Calculated properties

We ran r²SCAN+rVV10 on SnCs2As2 (Ibam) and found that its centre of gravity of the occupied As 4s states with respect to the top of the valence band is -9.75 eV, its electron occupation of the 4p subshell per arsenic atom is 4.1 and its centre of gravity of the occupied As 4p states with respect to the top of the valence band is -1.55 eV.
When AlRu2Y2 (C2/c) is calculated with r²SCAN, the dNN(Ru–Ru) is 2.52 Å, the nearest-neighbour Ru–Al distance is 2.55 Å and the nearest-neighbour Y–Ru distance is 2.89 Å.